Calculated properties

1. ilmenite BiNaO₃ (R-3): r²SCAN+rVV10 magnetization M 0.0 μB/atom
2. hexagonal Nb₅Si₃: DFT (r2SCAN) magnetization M 0.0 μB/atom
3. Ni₃LuB₂ (P6/mmm): DFT (r2SCAN) magnetization M 0.0 μB/atom
4. Na2MnPt9Si5 (C2): DFT (r2SCAN) magnetization M 0.0 μB/atom
5. Cu₂La₂Se₃S (P2₁): DFT (r2SCAN) magnetization M 0.0 μB/atom
6. PbS (P-6m2): DFT (r2SCAN) magnetization M 0.0 μB/atom
7. Mg9Ir2Te59O130 (P1): DFT (r2SCAN) magnetization M 0.0 μB/atom
8. zavaritskite (BiOF): DFT (r2SCAN) magnetization M 0.0 μB/atom
9. CaCu2HfO4 (Pnnm): DFT (r2SCAN) magnetization M 0.0 μB/atom
10. BiInNi₃ (Pnma): hybrid DFT (HSE06) magnetization M 0.0 μB/atom
11. Cu₂TeSe₂ (C2): r²SCAN+rVV10 magnetization M 0.0 μB/atom
12. Ba2CaSc4In3O2 (I4/mmm): DFT (r2SCAN) magnetization M 0.0 μB/atom
13. Sn₆Mg₂Na₄B₉N₉Se₁₀S₆ (P-6m2): r²SCAN+rVV10 magnetization M 0.0 μB/atom
14. Hf₁₅DyC₁₆ (Im-3m): DFT (r2SCAN) (remark: 4f moments left out) magnetization M 0.0 μB/atom
15. Sn₁₄Ni₁₆Zr₁₅Sb₂ (I-42m): DFT (r2SCAN) (remark: the magnetic order is undecided) magnetization M 0.0 μB/atom
16. Al₃Ac (Cmcm): DFT (r2SCAN) magnetization M 0.0 μB/atom
17. Y2ZnAl3 (Fmmm): DFT (r2SCAN) magnetization M 0.0 μB/atom
18. Al₄GaRu₄Ge (Pmm2): DFT (r2SCAN) magnetization M 0.0 μB/atom
19. Ni₂Li₃ (R-3m): DFT-PBEsol (remark: the magnetic order is undecided) magnetization M 0.1 μB/atom
20. NbCa₄O₄ (I4/mmm): DFT (r2SCAN) magnetization M 0.0 μB/atom
21. Hg₈Cu₃Pd₄ (I4/mmm): DFT (r2SCAN) magnetization M 0.0 μB/atom
22. SnCa₂SrTe₄ (P4/mmm): r²SCAN+rVV10 magnetization M 0.0 μB/atom
23. Ti₅CuTe₁₀ (Cm): DFT (r2SCAN) (remark: the magnetic order is undecided) magnetization M 0.1 μB/atom
24. Cd₂TeI₂ (I-4m2): r²SCAN+rVV10 magnetization M 0.0 μB/atom
25. RuLiO₂ (C2/m): DFT (r2SCAN) magnetization M 0.0 μB/atom
26. chi-phase Re₂₄Hf₅: DFT (r2SCAN) magnetization M 0.0 μB/atom
27. Nb₆Ti₃Zr₆NaN₁₂S₆ (P-62m): DFT (r2SCAN) magnetization M 0.0 μB/atom
28. NaKB₂Te₂O₁₀ (Pna2₁): DFT (r2SCAN) magnetization M 0.0 μB/atom
29. AuPd₃S₄ (P2/m): DFT (r2SCAN) magnetization M 0.0 μB/atom
30. LiZnAsS4 (I-4): r²SCAN+rVV10 magnetization M 0.0 μB/atom
31. Hf₂K₂Se₅ (Cmc2₁): DFT (r2SCAN) magnetization M 0.0 μB/atom
32. W₂PtN₃ (P-6m2): DFT (r2SCAN) magnetization M 0.0 μB/atom